Calculated properties

Ti(N(CH3)2)3Cp adsorbed on Si-terminated C54-TiSi2(111) precovered with 13.2 H per nm², simulation cell of 1.82 nm² in the surface plane by RPBE//rev-vdW-DF2 (remark: the same calculation in rev-vdW-DF2 missed its lab check on clean surfaces; the search may have missed a lower arrangement of the layer; may include a further rebuilding of the surface) => formation energy relative to gas-phase Ti(N(CH3)2)3Cp 0.42 eV
CoCp(CO)2 adsorbed on bare β-Si3N4(0001), intact molecule, surface coverage 0.67 nm^-2 by RPBE-D3//r2SCAN+rVV10 (remark: not checked against measurements; the surface is metastable, as it has a lower form) => energy of adsorption, negative when adsorption is favorable -5.21 eV